Simulation summary

At the r2SCAN meta-GGA level, FePd14Al (P4/mmm) shows an iron 3d occupation number per atom of 6.3, an iron 3d band centre (filled states only, Fermi level at zero) of -4.11 eV, a palladium 4d occupation number per atom of 9.3, a palladium 4d band centre (filled states only, Fermi level at zero) of -2.68 eV, an aluminum 3p occupation number per atom of 2.0 and an aluminum 3p band centre (filled states only, Fermi level at zero) of -4.00 eV. At the r2SCAN meta-GGA level, CaPtGa3 (Cmcm) shows a platinum 5d occupation number per atom of 9.1, a platinum 5d band centre (filled states only, Fermi level at zero) of -3.70 eV, a gallium 4s occupation number per atom of 1.1, a gallium 4s band centre (filled states only, Fermi level at zero) of -6.61 eV, a gallium 4p occupation number per atom of 2.3 and a gallium 4p band centre (filled states only, Fermi level at zero) of -3.48 eV.